{"formula": "ZnCd5Se3TeS2", "sg": "Pm, #6", "xc": "DFT-r2SCAN", "remark": "doubtful: it includes the strain energy of another functional's geometry", "energy of mixing from ZnCd5Se3Te3 and ZnCd5Se3S3 in the Pm structure [meV/atom]": 11.62}
{"formula": "ZnCd5Se3Te2S", "sg": "Pm, #6", "xc": "DFT (LDA)", "remark": "doubtful: it includes the strain energy of another functional's geometry", "energy of mixing from ZnCd5Se3Te3 and ZnCd5Se3S3 in the Pm structure [meV/atom]": 4.429}